compound & space group & system & functional & result \\
\hline
Pb2CdZnSe4 & Pm & - & HSE06 & computed band gap Eg 1.95 eV \\
FeSbO4 & I4_1/a & under 6 GPa pressure & TASK & net magnetic moment μ 0.83 μB per atom \\
CuCl2 & - & sheet, +2.4% uniaxial strain in its plane, at right angles to a shortest lattice vector & r²SCAN+D4 & electron affinity χ 6.28 eV \\
LaRu2Ge & Cmcm & - & PET-MAD-S 1.6 (machine-learned potential) & arithmetic mean of the Voigt and Reuss shear moduli 40.45 GPa; E_VRH 109.0 GPa; Poisson's ratio (Hill) 0.347; longitudinal acoustic velocity (polycrystalline average) 4.468 km s⁻¹; S-wave velocity of the polycrystalline material 2.161 km s⁻¹; θD^el 267.2 K \\